Within an independent-particle absorption spectrum (r2SCAN, shifted to HSE06's gap), TiHfMg₂Cu₄O₈ (C2, monoclinic) is found to have a theoretical absorption onset offset E_onset − E_g of 0.06 eV, a double refraction for 589 nm light of 0.159 and a refractive index n (λ = 589 nm) of 2.38.

Within r2SCAN+U, WMg₃O₅ (C2/m, monoclinic) is found to have a modulus of rigidity of 77 GPa and a Young's modulus of 192 GPa.

Within r2SCAN, La3RhAu5In3 (P3m1) is found to have a magnetic moment of 0.00 μ_B/atom.

Within r2SCAN+rVV10, BiMg₂CsSe (Cmcm, orthorhombic) is found to have an average volume per atom of 33.2 A^3/atom.